Simulation summary

r2SCAN predicts that a 3C-SiC crystal (F-43m) with 1.5×10²¹ tin atoms per cubic centimeter incorporated on 3.12% of its carbon sites (ordered array of charge-neutral dopants, undoped r2SCAN cell parameters, dopant point group -43m) (remark: not checked against measurements) has an average Sn nearest-neighbor distance of 2.271 angstrom, an off-site displacement of the tin atom of 0.00 angstrom and a mean bond distance between the atom to be replaced and its first neighbours in the perfect host crystal of 1.887 angstrom. HSE06 on r2SCAN geometries gives an In atom (bonded to 5 O; 3.74 Å from the defect) at an O vacancy (charge +2; the missing O was bonded to 1 In, 1 Ga and 1 Zn; nearest metals In at 2.3 Å, Zn at 2.5 Å, Ga at 2.7 Å, In at 3.4 Å and In at 3.5 Å) in amorphous In-Ga-Zn oxide (In:Ga:Zn = 1:1:4) (remark: such values missed their lab check, which had only other elements; a learned potential made the glass) a C_Q (e²qQ/h) of ¹¹⁵In of -158 MHz. r2SCAN gives a Zn atom (bonded to 4 O; 3.71 Å from the defect) at an O vacancy holding one H (charge +1; as H on metal; the missing O was bonded to 2 Ga and 1 Zn; nearest metals Zn at 2.0 Å, Ga at 2.5 Å, Ga at 3.3 Å, In at 3.6 Å and In at 3.7 Å) in a-InGaZnO4 (low density, 4.75 g/cc) (remark: such values missed their lab check; a learned potential made the glass; includes a lasting rearrangement of the glass; the sign means little, as η is near 1) a zinc-67 quadrupolar coupling C_Q of -28.3 MHz and an electric field gradient asymmetry parameter of 0.92. B2GP-PLYP-D3(BJ)//ωB97X-D3(BJ) gives gaseous RhHCl2 (name: dichlorohydridorhodium) (remark: a ground state's spin is unsure) a ΔE_elec(singlet − triplet) of -0.03 eV. scalar-relativistic r2SCAN gives an isolated pair of neutral C and Y atoms (lowest electronic state found, spin-unrestricted) an expectation value of S² at a separation of 0.4 Å of 0.90, an expectation value of S² at a separation of 0.45 Å of 0.75, an expectation value of S² at a separation of 0.5 Å of 0.75, an expectation value of S² at a separation of 0.6 Å of 0.75, an expectation value of S² at a separation of 0.7 Å of 0.75 and an expectation value of S² at a separation of 0.8 Å of 0.75. transition-state theory on rev-vdW-DF2//r2SCAN+rVV10 gives the reaction Ru(PhEt)(Et-chd) → Ru(PhEt)* + Et-chd* (Ru(PhEt)(Et-chd) = (1-ethyl-1,4-cyclohexadiene)(ethylbenzene)ruthenium) at a full inhibitor layer of acetic acid (bound by AcOH → C2H3O2* + ½ H2; 5.6 per nm²), less one molecule per cell, on clean (100) surface of TiN (10 Pa gas pressure, 1.78 nm² cell) (remark: not checked against measurements; a spectator ligand has slipped on or left its metal; from a constrained structure, not a true saddle; with estimated vibrations) an Arrhenius parameter Ea for the rate constant from the adsorbed state at 250 °C of 3.43 eV, a log10(k/s⁻¹) from the adsorbed state at 250 °C of -19.1, a common logarithm of the rate coefficient for the reverse process (per second) at 250 °C of -19.4 and a log10 of the reactive uptake coefficient at 250 °C of -30.7. rev-vdW-DF2 gives orthorhombic platinum(VI) fluoride (remark: not checked against measurements; open d shells are described poorly without a U) a harmonic-phonon reaction free energy for formation from solid Pt and F2 gas (200 °C, 1 bar) of -0.840 eV per atom, a harmonic-phonon reaction free energy for formation from solid Pt and F2 gas (300 °C, 1 bar) of -0.777 eV per atom and a harmonic-phonon reaction free energy for formation from solid Pt and F2 gas (400 °C, 1 bar) of -0.714 eV per atom. ωB97M-V/SMD//B3LYP-D4 predicts that the first TS in the Si-Ge bond-breaking reaction of H2F3⁻(aq) with the SiGe model cluster Si(GeH3)(OH)2-GeH3 (3 further explicit waters, etchant at 1 mol/L, associative path; at this point: Si-F forms and H transfer) has a bond order (Wiberg) of the Si–Ge linkage to the departing fragment of 0.92, an IAO net charge q(Si) of the central atom of 1.13 e, a leaving-germanium IAO charge of 0.18 e and a Si-F Wiberg bond order (forming bond) of 0.17. r2SCAN predicts that an O atom (bonded to 1 In, 1 Ga and 1 Zn at 1.84 to 2.05 Å) (the lower in coupling of 2 such) in amorphous InGaZnO_x (In/Ga/Zn molar ratio 2/2/1) (defect-free, melt-quenched sample 6) (remark: such values missed their lab check; a learned potential made the glass) has a ¹⁷O quadrupolar coupling constant C_Q of 5.27 MHz and an electric field gradient asymmetry parameter of 0.36. HSE06-D3(BJ)//r2SCAN+rVV10 predicts that a neutral O atom on N's site in bare GaN(10-10) surface (surface supercell of 1.32 nm²) (remark: r2SCAN+rVV10 missed its lab check; the reference has a trapped carrier, so it depends on that one's depth) has a ΔE_seg from layer 6 to the surface layer, negative when the atom prefers the surface layer of -1.96 eV, an energy change on moving the atom from the sixth layer to the second layer of -0.57 eV and a ΔE(6→4), negative when favorable of -0.20 eV. RPBE ΔSCF on r2SCAN+rVV10 geometries gives an N atom (bonded to 2 Si and 2 Ni of the surface) of reacted NF3 (split into N (on Ni and Si) and 3 × F (on Si)) on clean NiSi(010) surface (indexed in Pnma with b as the shortest axis) (coverage = 0.89/nm2) (remark: not checked against measurements; the thin slab distorts; the surface is metastable, as it has a lower form; other products may be lower) a ΔBE(N 1s) vs. N bonded to 3 F in gas-phase NF3, after adding the work function Φ of the adsorbate-free surface of -12.48 eV. HSE06 predicts that a Si vacancy near the interface of pseudomorphic Si0.75Ge0.25 on Si(001) (0.7 Å into the Si0.75Ge0.25 from interface 1, at a site bonded to 1 Ge + 3 Si) (remark: one site in one model) has a total spin magnetization in charge state +2 of 0.00 Bohr magnetons and a d(Si–Si), shortest across the vacancy in the +2 charge state of 3.72 angstrom.